DFT results

compound; theory; remark; result; experimental value
Bi2O3(10-1)/SrBi2Ta2O9(100) stack; r²SCAN+rVV10 with HSE06 band edges; -; valence offset (film less substrate) 1.24 eV; -
Cu2HgGeS4(001)/SrTiO3(100) stack; r²SCAN+rVV10 with HSE06 band edges; -; "valence offset (film less substrate) 1.45 eV; conduction offset (film less substrate) -0.81 eV"; -
R-3m RbErS2(10-11) on I-42d MgGeP2(110); r²SCAN+rVV10 with HSE06 band edges; 4f levels left out; "valence offset (film less substrate) -0.79 eV; conduction offset (film less substrate) 0.29 eV"; -
R-3m CaCN2(01-12) on Fm-3m GeTe(110); r²SCAN+rVV10 with HSE06 band edges; -; "valence offset (film less substrate) -1.89 eV; conduction offset (film less substrate) 2.68 eV"; -
KCuO2(110)/ZnGeN2(100) stack; r²SCAN+rVV10 with HSE06 band edges; -; "valence offset (film less substrate) -1.65 eV; conduction offset (film less substrate) -1.97 eV"; -
Pna21 BeSiN2(100) on Fm-3m Mg2Sn(111); r²SCAN+rVV10 with HSE06 band edges; -; "valence offset (film less substrate) -3.08 eV; conduction offset (film less substrate) 3.38 eV"; -
I-42d CuInTe2(110) on Pbcm PbO(100); r²SCAN+rVV10 with HSE06 band edges; -; "valence offset (film less substrate) 0.54 eV; conduction offset (film less substrate) -1.53 eV"; -
I-42d CdSiAs2(110) on P-4m2 AlGaAs2(112) [zincblende (110)], fit 3; r²SCAN+rVV10 with dielectric-dependent hybrid r²SCAN band edges; not checked against measurements; "valence offset (film less substrate) 0.11 eV; conduction offset (film less substrate) -0.20 eV"; -
cubic HfO2(110)/Na3OCl(110) stack; r²SCAN+rVV10 with HSE06 band edges; -; "valence offset (film less substrate) 0.76 eV; conduction offset (film less substrate) 2.53 eV"; -
ScAl3N4(010) [wurtzite (11-20)]/PtF4(110) stack; r²SCAN+rVV10 with HSE06 band edges; -; "valence offset (film less substrate) -0.25 eV; conduction offset (film less substrate) 1.49 eV"; -
P63/mmc BN(0001) on Fm-3m CaF2(111); r²SCAN+rVV10 with HSE06 band edges; -; "valence offset (film less substrate) 2.73 eV; conduction offset (film less substrate) -1.24 eV"; -
F-43m InAs(110) on P-4m2 InGaSb2(112) [zincblende (110)], fit 2; r²SCAN+rVV10 with HSE06 band edges; not checked against measurements; "valence offset (film less substrate) -0.64 eV; conduction offset (film less substrate) -0.46 eV"; -
SrHCl(001)/ZnIn2Se4(100) stack; r²SCAN+rVV10 with HSE06 band edges; -; "valence offset (film less substrate) 0.00 eV; conduction offset (film less substrate) 3.22 eV"; -
AgInS2(103)/AgGaS2(103) stack; r²SCAN+rVV10 with HSE06 band edges; not checked against measurements; "valence offset (film less substrate) 0.05 eV; conduction offset (film less substrate) -0.77 eV"; -
Ge(110)/AlAs(110) stack; r²SCAN+rVV10 with HSE06 band edges; -; "valence offset (film less substrate) 1.30 eV; conduction offset (film less substrate) -0.01 eV"; the interface of Ge with AlAs: valence band offset 0.93 eV (Ge's edge is the higher, 300 K), conduction band offset 0.55 eV (AlAs's edge is the higher, 300 K)
cubic LaAlO3(110)/MgF2(110) stack; r²SCAN+rVV10 with HSE06 band edges; -; "valence offset (film less substrate) 3.04 eV; conduction offset (film less substrate) -1.72 eV"; -
KErTe2(0001)/MoSe2(0001) stack; r²SCAN+rVV10 with HSE06 band edges; 4f levels left out; "valence offset (film less substrate) 1.27 eV; conduction offset (film less substrate) 1.52 eV"; -
P42/nmc ZrO2(100) on Ia-3 Y2O3(110); r²SCAN+rVV10 with HSE06 band edges; -; "valence offset (film less substrate) 0.29 eV; conduction offset (film less substrate) 0.30 eV"; -
CdSnAs2(110)/AgInSe2(110) stack; r²SCAN+rVV10 with dielectric-dependent hybrid r²SCAN band edges; not checked against measurements; "valence offset (film less substrate) 0.58 eV; conduction offset (film less substrate) -0.27 eV"; -
cubic C(100)/PtS(101) stack; r²SCAN+rVV10 with HSE06 band edges; -; "valence offset (film less substrate) -0.30 eV; conduction offset (film less substrate) 3.44 eV"; -
Fm-3m K2Pt(110) on C2/c Y2MoO6(010); r²SCAN+rVV10 with HSE06 band edges; -; "valence offset (film less substrate) 2.30 eV; conduction offset (film less substrate) 0.79 eV"; -
InGaAs2(001) [zincblende (100)]/CdGeAs2(100) stack, fit 4; r²SCAN+rVV10; not checked against measurements; "valence offset (film less substrate) -0.02 eV; conduction offset (film less substrate) 0.10 eV"; -
P63/mmc InSe(0001) on R-3 La4Ti3O12(01-12); r²SCAN+rVV10 with HSE06 band edges; -; "valence offset (film less substrate) 0.03 eV; conduction offset (film less substrate) -3.34 eV"; -
P63/mmc BaNiO3(10-10) on Immm Li2PdO2(001); r²SCAN+rVV10 with HSE06 band edges; -; "valence offset (film less substrate) -1.67 eV; conduction offset (film less substrate) -1.72 eV"; -